Formula, Space group, Method, Volume [Å³/atom]
KNaNb2O6, "R3, no. 146", SevenNet-0+D3(BJ) (machine-learned potential), 14.1